First-principles data

Within rVV10, a (1 0 0)-oriented surface of tetragonal Ir$_2$RuSi$_6$ (No. 139) (7.9 Å slab) is found to have a work function of 5.00 eV.

A (0 0 1)-oriented surface of monoclinic Ag$_2$Li (No. 10) (20.7 Å slab) was studied in PBEsol, where its work function equals 4.00 eV.